When an O atom (bonded to 1 Si at 1.65 Å and 2 In at 2.15 to 2.18 Å; 3.9 Å from the defect's centre; 1.5 Å into the amorphous SiO2 from the interface) at an O vacancy with added H (charge +3; 1.8 Å into the amorphous InGaZnO4 from the interface) in a stack of amorphous SiO2/amorphous InGaZnO4 heterostructure is calculated with HSE06 hybrid DFT (remark: one small model of the interface; includes a wider rearrangement of the stack; atoms move off their sites; the passivant doesn't stay bonded at the defect; a lower structure may be missing), the ground-state IAO charge of O is -0.88 e.
When an O atom (bonded to 1 Ga at 1.85 Å, 1 Zn at 2.02 Å and 2 In at 2.25 to 2.27 Å; 2.3 Å from the defect's centre; 3.2 Å into the amorphous InGaZn4O7 from the interface) at a Zn vacancy with added H (charge -1; 1.4 Å into the amorphous InGaZn4O7 from the interface) in a stack of amorphous HfO2/amorphous InGaZn4O7 heterostructure is calculated with HSE06 hybrid DFT (remark: one small model of the interface; includes a wider rearrangement of the stack; the passivant doesn't stay bonded at the defect), the ground-state IAO charge of O is -0.93 e.